First-principles data

tetragonal Mg$_{5}$Ni (P4/mmm, tetragonal)
functional: r2SCAN meta-GGA
formation energy: -0.03 eV/atom

BaSiTe3 (P-1)
functional: r2SCAN meta-GGA
formation energy: -0.89 eV/atom

tetragonal TiNbMn$_{2}$ (P4/mmm, tetragonal)
functional: r2SCAN meta-GGA
formation energy: -0.07 eV/atom

rhombohedral YGaCO (R$\bar{3}$m, rhombohedral)
functional: SOGGA
formation energy: -1.38 eV/atom